Simulation summary

TiC2O6 (P21/c, no. 14) by Boltzmann equation in the hybrid HSE06 → mean relative phonon linewidth at room temperature (HSE06) 16.3 %
V2MnO5 (Cmcm, no. 63), temperature: 300 by Boltzmann equation in the hybrid HSE06 → mean relative phonon linewidth at room temperature (HSE06) 2.5 %, κC/(κP + κC) at room temperature (phonon BTE, HSE06) 7.17 %
Ti2Ho2O7 (Fd-3m, no. 227) by Boltzmann equation in the hybrid HSE06 → mean relative phonon linewidth at room temperature (HSE06) 34.5 %
VMn2O5 (C2/m, no. 12), temperature: 300 by Boltzmann equation in the hybrid HSE06 → mean relative phonon linewidth at room temperature (HSE06) 4.9 %, κC/(κP + κC) at room temperature (phonon BTE, HSE06) 19.32 %
InGaTe (P3m1) by Boltzmann equation in the hybrid HSE06 → mean relative phonon linewidth at room temperature (HSE06) 11.1 %
Sn3Se4 (Pbam, no. 55), temperature: 300 by Boltzmann equation in the hybrid HSE06 → mean relative phonon linewidth at room temperature (HSE06) 2.9 %, κC/(κP + κC) at room temperature (phonon BTE, HSE06) 9.72 %
Sn2Te5 (C2/m, no. 12) by Boltzmann equation in the hybrid HSE06+D3 (remark: relaxed again to a c axis 7% shorter than its try's) → mean relative phonon linewidth at room temperature (HSE06) 8.1 %
MoSc3N4 (P2/c, no. 13) by Boltzmann equation in the hybrid HSE06 → mean relative phonon linewidth at room temperature (HSE06) 1.3 %